Computed values

Formula, Space group, Case, Functional, Remark, Result
alpha-quartz silicon dioxide, No. 154, "Mg at the Si position complexed with Mg at the Si position, charge -1, spin 1/2, about C1 symmetry, nucleus: Mg with 4 O at 1.83 to 2.25 Å, part of the defect, 2.25 Å from the atom with the most spin", HSE06, -, quadrupole coupling eQVzz/h of ²⁵Mg 19.1 MHz; field-gradient asymmetry η 0.76; net spin on the atom (in its Voronoi cell) -0.003 electrons; net s spin on the atom (in its PAW sphere) -0.001 electrons; net p spin on the atom (in its PAW sphere) -0.001 electrons
reaction Ru(cymene)(chd)* + O* → Ru(chd)* + cyclo[C(CH(CH3)2)CHCHC(CH3)(O)CHCH]* on Ru(10-15) precovered with 5.9 O per nm², -, "1.69 nm² cell, chd: 1,3-cyclohexadiene, cymene: p-cymene", RPBE//rev-vdW-DF2, "the layer rearranges into a higher form than its reference, and a lower one may exist; an adsorbate's ring lies on the surface, and has nearly left its metal; an adsorbed state may be short-lived; it may split as it lands; the search may have missed a lower arrangement of the layer; an earlier saddle may be higher", activation barrier from the separately adsorbed reactants 1.93 eV